Crystal; Space group; System; Theory; Remark; Result
fivefold site of GaF3(01-12); -; reaction GaBr3* → Ga vacancy + GaBr3(g) at a top Ga atom (originally bonded to 5 F), 2.01 nm² slab cell; rev-vdW-DF2//r2SCAN+rVV10; "not checked against measurements; a state may be metastable"; etch product desorption energy 1.79 eV
gas-phase dissociative ionization e⁻ + SeCl(OSiMe3) → Se(OSiMe3) + Cl⁺ + 2 e⁻; -; -; PBE0-D3(BJ)//ωB97X-D3(BJ); not checked against measurements; 0 K thermochemical threshold energy 15.66 eV
gas-phase ligand exchange Rh(EtCp)(cod) + AlH3 → RhH(cod) + AlH2(EtCp); -; cod: 1,5-cyclooctadiene; ωB97M-V//ωB97X-D3(BJ); -; "κ_Eckart (highest TS, 100 °C) 1; κ_Eckart (highest TS, 200 °C) 1; κ_Eckart (highest TS, 300 °C) 1; κ_Eckart (highest TS, 400 °C) 1"
tetragonal GeO2; -; complex formed by H in an interstitial position and an As atom occupying a Ge lattice site (H_i–As_Ge), charge +1, spin 1/2, about C1 symmetry, nucleus: O with 2 Ge at 1.88 to 1.89 Å and 1 As at 1.92 Å, 1.92 Å from the atom with the most spin; DD-PBE0 on HSE06 geometries; this charge is never the stable one; "¹⁷O A_iso -118 MHz; anisotropic ¹⁷O hyperfine coupling constant b (A∥ = a + 2b) -14.2 MHz; electric quadrupole interaction constant eQV_zz/h of O-17 8.16 MHz; Voronoi atomic spin population ρ 0.089 electrons"
silanol-terminated alpha-cristobalite SiO2 (101) surface, 4.9 OH nm⁻², all single silanols; -; "etch step (*O)2SiF2 + HCl(g) + H2O(g) → (*O)SiClF2 + *OH + H2O(g) (HCl breaking the Si-O back bond, with H2O as the proton's relay; once the site has reacted with 1 HF), 1.63 nm² slab cell"; r2SCAN+rVV10; "the saddle covers only a later part of the step; the saddle covers only part of the step"; zero-point correction to the activation barrier from the adsorbed state 0.06 eV
zinc-blende GaAs; F-43m; Si on As's site next to Sn on Ga's site, in its lowest form at each charge; HSE06; -; "algebraically smallest eigenvalue of P_ij, the elastic dipole tensor, in the 0 charge state (positive if the crystal expands) 4.1 eV; intermediate principal elastic dipole component, charge 0 (sign convention: positive = expansive) 4.1 eV; maximum eigenvalue of the elastic dipole tensor P_ij for q = 0 (positive = expansive) 4.4 eV"
a-In–Ga–Zn–O with cation ratio In:Ga:Zn = 5:1:3; -; "O atom (bonded to 1 In and 2 Ga; 3.71 Å from the defect) at interstitial H (charge -1; as a hydroxyl; nearest metals Zn at 2.3 Å, Zn at 2.4 Å, In at 2.5 Å, Zn at 2.7 Å and Ga at 2.8 Å)"; HSE06 on r2SCAN geometries; "such values missed their lab check; a learned potential made the glass; the structure isn't a minimum in HSE06; it may ionize in a larger cell; metals trap two of the electrons, and in HSE06 such forms are almost never as stable as charge +1; includes a lasting rearrangement of the glass; the sign means little, as η is near 1"; nuclear quadrupole coupling constant C_Q of ¹⁷O 4.84 MHz
(Y, V)-codoped t-HfO2 (P42/nmc) with dopants on 9.38% and 9.38% of cation sites, respectively; -; zero external stress, random alloy modelled by one Hf26Y3V3O64 SQS; r2SCAN+rVV10; this method missed its lab check; energy above the polar orthorhombic phase (Pca2_1) -19.6 meV per formula unit